Simulation summary

At the r2SCAN+rVV10 level, one triplet O2 molecule in As2Se3 (amorphous) (guest at the saddle point, in the migration bottleneck of one glass model, centred 1.95 Å from the nearest atom before gas insertion, tightest contact O to As 2.74 Å) (remark: a learned potential made the glass; the search can miss sites where the gas takes an electron or reacts; the top is approximate, as no saddle converged) shows a QTAIM charge of the molecule of -0.21 e, a molecular spin population as a fraction of that of the isolated molecule of 0.90, a molecular bond distance d_mol of 1.242 Å, a maximum atomic displacement of the glass of 1.20 Å and a deformation energy of the glass of 0.60 eV.